According to DFT-r2SCAN, Ti3Ge2Si (Pnma) has a ΔHf of -0.68 eV/atom.